[r2SCAN+DMFT at 600 K with a fixed double counting] Co3Ni2Y (space group #191), double counting: fixed, kelvin: 600: magnetic ions' share of the states at the poorer edge of the gap by DMFT, taken as 0 if there is no gap or a wide band sets it = 0.00 %
[r2SCAN+DMFT at 600 K with a fixed double counting] B3Mn5 (space group #140), double counting: fixed, kelvin: 600: magnetic ions' share of the states at the poorer edge of the gap by DMFT, taken as 0 if there is no gap or a wide band sets it = 0.00 %
[r2SCAN+DMFT at 600 K with a fixed double counting] Ti2Mn4Al3 (space group P-3m1), double counting: fixed, kelvin: 600: magnetic ions' share of the states at the poorer edge of the gap by DMFT, taken as 0 if there is no gap or a wide band sets it = 0.00 %
[r2SCAN+DMFT at 600 K] GdFeO3-type O3VY, double counting: following, kelvin: 600: magnetic ions' share of the states at the poorer edge of the gap by DMFT, taken as 0 if there is no gap or a wide band sets it = 84 %